At the HSE06 ΔSCF on r²SCAN+rVV10 geometries level, a Cl atom (bonded to Si, and to Hf of the surface; accepting an H bond from O; one of 2 alike) of intact adsorbed SiCl4 on surface-hydroxylated m-HfO₂(001) (7.6 OH_br/nm²) (surface coverage 0.95 nm⁻²) (remark: its lab check passed, but had no case like this) shows a Cl 2p3/2 core ionization energy (relative to the vacuum level of the surface with no adsorbate, calibrated using one experimental peak) of 203.94 eV.